Computed values

compound; case; method; remark; change in adsorption energy from the clean surface (positive if weaker) [eV]
Al(CH3)3 adsorbed on Al-terminated θ-CuAl2(001) precovered with 3.8 (Cp) per nm²; 1.83 nm² cell; RPBE//rev-vdW-DF2; "the same calculation in rev-vdW-DF2 missed its lab check on clean surfaces; the surface itself rearranges; the search may have missed a lower arrangement of the layer; the clean surface's cell may differ in width; it binds differently on the clean surface"; 0.22
SiH3SiHSiH3 adsorbed on Ni-terminated δ-Ni2Si(100) (axes b < a < c) precovered with 2.9 CH2CHCH2 per nm²; 1.05 nm² cell; RPBE//rev-vdW-DF2; "the same calculation in rev-vdW-DF2 missed its lab check on clean surfaces; the layer rearranges into a higher form than its reference, and a lower one may exist; an adsorbate has partly split; an adsorbed state may be short-lived; a bond is so stretched that an adsorbate may be little more than its pieces"; 2.46
NH2NH adsorbed on Rh(211) precovered with 1.7 acac per nm²; 1.78 nm² cell, acac: acetylacetonate; r2SCAN+rVV10//rev-vdW-DF2; "the same calculation in rev-vdW-DF2 missed its lab check on clean surfaces; the clean surface was searched harder than the layer; the slab's lower magnetic state isn't used; the clean surface's cell may differ in width"; 0.18
SiH2Cl2 adsorbed on Si-terminated Mo3Si(110) precovered with 17.7 Mo per nm²; 1.35 nm² cell; RPBE//rev-vdW-DF2; "the same calculation in rev-vdW-DF2 missed its lab check on clean surfaces; an adsorbed state may be short-lived; it may split as it lands; it binds differently on the clean surface"; 0.55
NH3 adsorbed on Ru(10-15) precovered with 0.6 cymene per nm²; 1.69 nm² cell, cymene: p-cymene; optB88-vdW//rev-vdW-DF2; "the same calculation in rev-vdW-DF2 missed its lab check on clean surfaces; the search may have missed a lower arrangement of the layer; the clean surface's cell may differ in width"; 0.12
SiH2Cl adsorbed on Ni/Si-terminated NiSi(111) precovered with 0.6 iPr-dad per nm²; 1.54 nm² cell, iPr-dad: 1,4-diisopropyl-1,4-diazabutadiene; rev-vdW-DF2; "this method missed its lab check on clean surfaces; the clean surface's cell may differ in width"; -0.08
Ir(MeCp)(chd) adsorbed on Ir(211) precovered with 7.7 O per nm²; 1.82 nm² cell, chd: 1,3-cyclohexadiene; RPBE//rev-vdW-DF2; "the same calculation in rev-vdW-DF2 missed its lab check on clean surfaces; an adsorbate's ring lies on the surface, and has nearly left its metal; an adsorbed state may be short-lived; it binds differently on the clean surface"; 2.99
Mo((CH3)3CN)2(N(CH3)2)2 adsorbed on Mo(321) precovered with 5.4 CO per nm²; 1.67 nm² cell; rev-vdW-DF2; "this method missed its lab check on clean surfaces; an adsorbed state may be short-lived"; 1.32
Ti(CH3)Cl3(ads) on TiSi2(111) (C54 phase, Si termination) with a precoverage of 8.8 Si/nm²; 1.36 nm² cell; optB88-vdW//rev-vdW-DF2; "the same calculation in rev-vdW-DF2 missed its lab check on clean surfaces; an adsorbed state may be short-lived"; 0.53